Computed values

Task: estimate the PBE result for a (11-20)-oriented surface of ordered PbSe0.5Te0.5 [R-3m, No. 166] (4.5 Å film).
Answer: electron affinity 3.47 eV

Task: estimate the PBEsol result for a (100)-oriented surface of Ga3As2Sb [I-4m2, No. 119] (4.1 Å film).
Answer: electron affinity 3.92 eV

Task: estimate the r2SCAN result for a (110)-oriented surface of NbN [I4_1md, No. 109] (7.1 Å film).
Answer: electron affinity 2.55 eV

Task: estimate the PBE0@PBE result for a (100)-oriented surface of ordered Hf0.5Zr0.5O2 [Pmmn, No. 59] (5.3 Å film).
Answer: electron affinity 1.07 eV

Task: estimate the PBEsol result for a (11-20)-oriented surface of 2H-Si0.5Ge0.5 (5.8 Å film, hydrogen-capped).
Answer: electron affinity 2.98 eV

Task: estimate the HSEsol result for a (11-20)-oriented surface of AlGaInAs3 [P3m1, No. 156] (6.2 Å film).
Answer: electron affinity 4.70 eV

Task: estimate the r²SCAN+D3(BJ)+SOC result for a (110)-oriented surface of GaAs (4.1 Å film).
Answer: electron affinity 3.70 eV
In the lab, it shows an electron affinity of 4.07 eV (single crystal, (110) face, photoelectric threshold minus gap).

Q: What does PBEsol give for a (100)-oriented surface of ordered Sc0.6Al0.4N [C2/m, No. 12] (8.8 Å film)?
A: The electron affinity is 3.07 eV.

Q: What does PBE give for the (010) surface of wolframite-type ScTaO4 [P2/c] (11.4 Å film)?
A: The electron affinity is 2.97 eV.

Task: estimate the PBE+D3 result for a (11-20)-oriented surface of AlN (6.3 Å film).
Answer: electron affinity 2.95 eV
As measured, AlN (wurtzite, P63mc) has an electron affinity of 1.9 eV (298 K).

Q: What does PBEsol give for the (001) surface of KNaTe [Pnma] (9.2 Å film)?
A: The electron affinity is 1.64 eV.

Task: estimate the HSE06@PBE result for a freestanding sheet of ordered W0.5Mo0.5S2 [Cm, No. 8] (2 layers) (remark: doubtful).
Answer: electron affinity 3.77 eV

Task: estimate the PBE result for a (010)-oriented surface of ordered Ga0.5Al0.5Sb [Pmc2_1, No. 26] (7.5 Å film).
Answer: electron affinity 3.75 eV

Q: What does PBEsol give for a (010)-oriented surface of Zn2BeS2Te [Imm2, No. 44] (7.8 Å film)?
A: The electron affinity is 3.24 eV.

Q: What does r2SCAN give for a (11-20)-oriented surface of Zn4HgSe3Te2 [R3m, No. 160] (6.2 Å film)?
A: The electron affinity is 3.73 eV.

Q: What does PBE give for a (10-10)-oriented surface of wurtzite MgTe (8.0 Å film)?
A: The electron affinity is 3.35 eV.